## lithium iron arsenide(100) surface (space group P4/nmm), 7.6 Å film
revPBE results
remark: doubtful: it includes the strain energy of another functional's geometry
surface energy: 0.99 J/m2

## ordered W0.5Mo0.5Si2(100) surface (space group C2/m), 7.8 Å film
LDA results
remark: doubtful: it includes the strain energy of another functional's geometry
surface energy: 2.70 J/m2

## rock-salt indium(III) nitride(001) surface (space group Fm-3m), 20.9 Å film
LDA results
remark: doubtful: it includes the strain energy of another functional's geometry
surface energy: 1.09 J/m2

## Al1 Cu1 Ni1(11-20) surface (space group P3m1), 6.6 Å film
PBE results
remark: doubtful: it includes the strain energy of another functional's geometry
surface energy: 1.46 J/m2

## monoclinic silver(I) carbonate(001) surface, 14.8 Å film
PBE results
remark: doubtful: it includes the strain energy of another functional's geometry
surface energy: 0.34 J/m2

## ordered Mg0.75Zn0.25O(110) surface (space group P4/mmm), 10.7 Å film
PBE results
surface energy: 0.80 J/m2

## Heusler ScCu2In (space group Fm-3m), (110) surface, 8.9 Å film
PBEsol results
surface energy: 1.51 J/m2

## rock-salt scandium mononitride(110) surface, 8.0 Å film
PET-MAD-S 1.6 (machine-learned potential) results
surface energy: 3.14 J/m2